Computed values

| formula | symmetry | system | method | remark | result |
|---|---|---|---|---|---|
| zinc-blende ZnTe | - | carbon incorporated on the tellurium sublattice, in the growth that favours it most | r2SCAN+rVV10 with HSE06 band edges | further charges may be stable | defect formation energy of the -1 charge state for E<sub>F</sub> at the valence band edge 4.80 eV; defect formation energy of the -2 charge state for E<sub>F</sub> at the valence band edge 5.20 eV |
| Ga<sub>2</sub>GeTe | I-42d | native germanium interstitial, in the growth that favours it most | r2SCAN+rVV10 with HSE06 band edges | further charges may be stable | formation energy ΔE<sub>f</sub> with the Fermi level at the center of the bandgap 3.01 eV |